Simulation summary

gaseous CuCl(OH), name: chloro(hydroxo)copper
functional: ωB97M-V//ωB97X-D3(BJ)
Cu 3d share of the extra electron's orbital in the relaxed anion: 61 %
O 2p share of the extra electron's orbital in the relaxed anion: 28 %
Cl 3p share of the extra electron's orbital in the relaxed anion: 10 %
root-mean-square radius of the extra electron's orbital in the relaxed anion: 1.4 Å

gaseous CuCl2, name: copper dichloride
functional: ωB97M-V//ωB97X-D3(BJ)
Cu 3d share of the extra electron's orbital in the relaxed anion: 64 %
Cl 3p share of the extra electron's orbital in the relaxed anion: 35 %
root-mean-square radius of the extra electron's orbital in the relaxed anion: 1.6 Å